Within r²SCAN, Mn₂Rb₃P₂F in I4/mmm is found to have a maximum local moment m_max of 3.87 Bohr magnetons, a magnetisation μ0M of 0.00 T and an energy by which FM order is favored over the best competing order of -453 meV per magnetic atom.

Within r2SCAN+rVV10, TaLuPb₂O₆ in I4 is found to have a ΔHf of -2.6 eV atom⁻¹.